DFT results

aqueous [Sn(C2H4NO2)2(OH)2], octahedral, singlet, ligand bound by 2 amine N and 2 carboxyl O; ligand, in any protonation state: glycinate by B3LYP-D4/C-PCM with 12 explicit outer waters → average distance from tin to the coordinated carboxyl oxygen 2.157 Å, mean Sn–N_amine distance 2.197 Å, mean Sn–OH bond distance 2.026 Å, number of H-bonds donated by the solute to the outer waters 5, total number of HBs accepted from the outer solvating waters 6